We ran PBE0-D3(BJ) on r2SCAN+rVV10 geometries on one N2 molecule in Sc2O3 (amorphous) (remark: not checked against measurements; a learned potential made the glass; for the intact gas, which may also react with the glass; in some cells a lower path may be missing, or the gas is partly an ion, which semilocal DFT favours, or one of the path's saddles is unconfirmed, so the barrier may be too low) and found that its permeation energy barrier ΔE_perm (top of the easiest pathway through the glass, with the free gas as zero), median value for 5 cells is 4.41 eV and its overall diffusion barrier along the optimal minimum-energy path (MEP) through the glass, referenced to the lowest-energy site (5-cell median) is 2.85 eV.
When the band of the Si-O stretch of OH bonded to Hf and Si (mixed with the torsion of OH bonded to Si; 2 modes per cell) at the reacting site after the step O-HfCl3* + H2O → O-HfCl2(OH)* + HCl (earlier: HfCl4 binds at O-H and loses Cl as HCl) on alpha-cristobalite SiO2 (101) surface carrying 4.9 × 10¹⁴ single silanols/cm² (1.6 nm² supercell) is calculated with r2SCAN+rVV10 (remark: such values missed their lab check in r2SCAN+rVV10; the product may have lower forms), the harmonic vibrational frequency of the band's lowest mode is 816 cm^-1, the upper end of the band's harmonic frequency range is 836 cm^-1, the harmonic vibrational frequency for an electric field normal to the surface is 833 cm^-1 and the harmonic frequency for in-plane polarization is 820 cm^-1.
We ran LAK on r2SCAN geometries on an O atom (bonded to 2 In and 1 Zn; 3.63 Å from the defect) at interstitial H (charge -1; as a hydroxyl; nearest metals Zn at 2.5 Å, Zn at 2.7 Å, In at 2.7 Å, In at 3.0 Å and In at 3.0 Å) in In-Zn-O in the amorphous phase (In:Zn at. ratio 2:1) (remark: such values missed their lab check; a learned potential made the glass; the structure isn't a minimum in HSE06; it may ionize in a larger cell; metals trap two of the electrons, and in HSE06 such forms are almost never as stable as charge +1; includes a lasting rearrangement of the glass) and found that its C_Q(¹⁷O) is 4.49 MHz.
When an O atom (bonded to 3 In and 1 Ga; 3.48 Å from the defect) at interstitial H (charge -1; as a hydroxyl; nearest metals In at 2.5 Å, In at 2.5 Å, In at 2.6 Å, In at 2.8 Å and Ga at 3.0 Å) in In-Ga-O in the amorphous phase (In:Ga at. ratio 1:1) is calculated with r2SCAN (remark: not checked against measurements; a learned potential made the glass; metals trap two of the electrons, and in HSE06 such forms are almost never as stable as charge +1; includes a lasting rearrangement of the glass; without the cell's charged background, about 0.2 eV higher per unit of positive charge; with the core hole its sign may differ), the initial-state O 1s core-level shift (CLS) from the mean O binding energy in the defect-free film is -0.02 eV and the change in the atom's initial-state O 1s binding energy on introducing the defect is 0.10 eV.